First-principles data

- Sr2Zn4InAl3 [P-4m2], neutral Al_i, 30-atom cell, from the pure elements: SevenNet-0 (machine-learned potential) energy of formation 0.97 eV
- BeHg6Te7 [R3], neutral V_Te (site 2 of 3), 28-atom cell, from the pure elements: DFT (PBEsol) energy of formation 2.10 eV
- Au2Al [Cmc21], neutral Au vacancy (10-fold site), 36-atom cell, Al-rich: HSE06 hybrid DFT (remark: doubtful: it includes the strain energy of another functional's geometry) energy of formation 0.38 eV
- Nb3CN2 [P-6m2], neutral V_C, 48-atom cell, from the pure elements: HSE06 hybrid DFT (remark: doubtful: it includes the strain energy of another functional's geometry) energy of formation 1.75 eV
- Co3Ga2Al [P4/mmm], neutral Co_Al, 24-atom cell, from the pure elements: DFT (PBEsol) energy of formation 1.85 eV
- IrAgCu2Al4 [P3m1], neutral O_i, 32-atom cell, from the pure elements: HSE06 hybrid DFT (remark: doubtful: it includes the strain energy of another functional's geometry) energy of formation -2.17 eV
- Ti4AuSiN2 [P-6m2], neutral N_Si, 32-atom cell, from the pure elements: SOGGA (remark: doubtful: it includes the strain energy of another functional's geometry) energy of formation 1.55 eV
- Ba2LaZrO6 [C2/m], neutral La_Ba, 30-atom cell, from the pure elements: MS1 (remark: doubtful: it includes the strain energy of another functional's geometry) energy of formation -3.69 eV